DFT results

We ran PET-MAD-S 1.6 (machine-learned potential) on an Y-on-Sn substitution in hexagonal SnNi$_3$ (1/6 substitution) and found that its energy of substitution is -0.14 eV.
When Cd substituting for Al (8-fold site) in NbCo2Al3 (P4/mmm) (1 in 12) is calculated with TM (remark: doubtful: it includes the strain energy of another functional's geometry), the energy of substitution is 2.42 eV.